r²SCAN+rVV10 predicts that Se-site-doped 2H-WSe2 (P63/mmc) with an atomic ratio Cl/(Se + Cl) of 2.08% (6.7×10²⁰ cm⁻³) (charge-neutral periodic doped supercell of the layered bulk, at the pristine r2SCAN+rVV10 lattice parameters) (remark: not checked against measurements; rough, as the carriers share unlike valleys) has a mean linear lattice strain if the cell were freed of -0.149 %, a lattice strain along c if the cell were freed of -0.142 %, a lattice strain perpendicular to c if the cell were freed of -0.153 %, a linear lattice strain per dopant density of -2.22 Å³ and a theoretical change in the band gap from the dopants' lattice strain alone of -0.005 eV.
r2SCAN gives Zn-substituted SiGe (F-43m, 1.56% Zn occupancy on the Si site, 3.7×10²⁰ cm⁻³) (ordered alloy, neutral dopants in a periodic supercell, undoped r2SCAN lattice parameters) (remark: not checked against measurements) a mean linear lattice strain if the cell were freed of 0.020 %, a linear lattice strain per dopant density of 0.55 Å³ and a theoretical change in the band gap from the dopants' lattice strain alone of 0.001 eV.
r²SCAN+rVV10 predicts that hexagonal WSe2 (2H, P63/mmc) with 6.25% S occupancy of the Se site (2.0×10²¹ S atoms/cm³) (charge-neutral periodic doped supercell of the layered bulk, at the pristine r2SCAN+rVV10 lattice parameters) (remark: not checked against measurements) has a mean linear lattice strain if the cell were freed of -0.241 %, a lattice strain along c if the cell were freed of -0.191 %, a lattice strain perpendicular to c if the cell were freed of -0.266 %, a linear lattice strain per dopant density of -1.19 Å³ and a theoretical change in the band gap from the dopants' lattice strain alone of -0.007 eV.
r2SCAN predicts that In2O3 (Ia-3) with S on 1.04% of the O sites (4.8×10²⁰ cm⁻³) (periodic array of neutral dopants, at the undoped r2SCAN lattice) (remark: not checked against measurements) has a mean linear lattice strain if the cell were freed of 0.222 %, a linear lattice strain per dopant density of 4.65 Å³ and a theoretical change in the band gap from the dopants' lattice strain alone of -0.038 eV.
r²SCAN+rVV10 gives S-site-doped 2H-MoS2 (P63/mmc) with an atomic ratio Br/(S + Br) of 1% (3.7×10²⁰ cm⁻³) (bulk layered crystal, periodic array of neutral dopants, at the undoped r2SCAN+rVV10 lattice, site symmetry m) (remark: not checked against measurements; another form is close in energy, and other methods may prefer it) a mean linear lattice strain if the cell were freed of 0.108 %, a lattice strain along c if the cell were freed of 0.191 %, a lattice strain perpendicular to c if the cell were freed of 0.066 %, a linear lattice strain per dopant density of 2.92 Å³ and a theoretical change in the band gap from the dopants' lattice strain alone of 0.009 eV.
r²SCAN+rVV10 gives HfS2 (P-3m1) with N on 5.56% of the S sites (1.7×10²¹ cm⁻³) (bulk layered crystal, periodic array of neutral dopants, at the undoped r2SCAN+rVV10 lattice) (remark: not checked against measurements) a mean linear lattice strain if the cell were freed of -0.862 %, a lattice strain along c if the cell were freed of -1.848 %, a lattice strain perpendicular to c if the cell were freed of -0.369 %, a linear lattice strain per dopant density of -5.21 Å³ and a theoretical change in the band gap from the dopants' lattice strain alone of -0.109 eV.